According to r²SCAN, orthorhombic RuCu3Al2 in Cmmm (remark: without LO-TO splitting) has a highest phonon wavenumber at q = 0 (without LO–TO splitting) of 348 1/cm. According to r²SCAN, hexagonal HfPt2Ga in P6_3/mmc (under biaxial strain of +1.5% in the (11-20) plane, other dimensions fixed) (remark: without LO-TO splitting) has a highest phonon wavenumber at q = 0 (without LO–TO splitting) of 213 1/cm.